{"compound": "RbCd₂Bi₂", "space_group": "I4/mmm", "method": "linear response in PBEsol", "electron-phonon coupling constant": 0.78}
{"compound": "CoTe", "space_group": "P6₃/mmc", "method": "linear response in PBEsol", "electron-phonon coupling constant": 0.36}
{"compound": "alpha-ThSi2-type LaSi₂", "method": "linear response in PBEsol", "electron-phonon coupling constant": 0.55}
{"compound": "PaRh6As4", "space_group": "P-6m2", "method": "linear response in PBEsol", "electron-phonon coupling constant": 0.61}
{"compound": "ThAuSi", "space_group": "P-6m2", "method": "linear response in PBEsol", "electron-phonon coupling constant": 1.26}
{"compound": "NaPt₃B", "space_group": "P6/mmm", "method": "linear response in PBEsol", "electron-phonon coupling constant": 0.21}
{"compound": "SrAlSi", "space_group": "P-6m2", "method": "linear response in PBEsol", "electron-phonon coupling constant": 0.75}